BeMoO4 in F-43m by r2SCAN → volume 20 Å³/atom
Gd1 Ir4 Sn2 in I4/mcm by PBE → G 35 GPa, modulus of elasticity in tension 98 GPa
Cl6 Cu1 Li1 Pd2 in P1̄ by HSE06 → calculated smallest valence-to-conduction band separation at the same k-point 1.87 eV
α-NaAlH₄ by HSE06 → calculated bandgap 5.8 eV